First-principles data

Mo5Pd in Cmmm, same cell size and shape as Nb5Pd by WC → density of states within about 0.2 eV of the Fermi energy 1.057 states/eV per atom